{"compound": "trimethylsilylated α-cristobalite SiO₂(101) (2.4 OSiMe3/nm², 2.4 OH/nm²)", "system": "C atom (bonded to 3 H and C; one of 2 alike) of intact adsorbed AlMe2(OiPr), surface coverage 0.61 nm⁻²", "method": "r2SCAN ΔSCF on r2SCAN+rVV10 geometries", "remark": "its lab check passed, but had no case like this; one of several forms of this termination", "core-level C 1s binding energy (from the vacuum level of the adsorbate-free surface, calibrated to one measured line) [eV]": 288.96}
{"compound": "bare Ru(0001)", "system": "C atom (bonded to 3 H and N; one of 2 alike) of intact adsorbed 1,3-dimethylimidazol-2-ylidene, coverage 0.99 per nm²", "method": "PBEsol ΔSCF on r2SCAN+rVV10 geometries", "remark": "its lab check passed, but had no case like this", "core-level C 1s binding energy (from the Fermi level, calibrated to one measured line) [eV]": 285.85}
{"compound": "monoclinic HfO₂(-111) hydroxylated to 2.3 bridged and 2.3 terminal OH groups/nm²", "system": "C atom (in C12H15HfO; bonded to 3 H and C; one of 2 alike) of the adsorbed product of the step O-Hf(MeCp)2(OMe)* + H2O → O-Hf(MeCp)2(OH)* + MeOH (earlier: Hf(MeCp)2Me(OMe) binds at O-H and loses Me as CH4), surface coverage 0.76 nm⁻²", "method": "r2SCAN ΔSCF on r2SCAN+rVV10 geometries", "remark": "its lab check passed, but had no case like this; the product may have lower forms", "core-level C 1s binding energy (from the vacuum level of the adsorbate-free surface, calibrated to one measured line) [eV]": 290.34}